Q: What does PET-OMat-S (machine-learned potential) give for Cd5S4Se (R3m) (at 6 GPa)?
A: The cell volume per atom is 24.5 Å3/atom.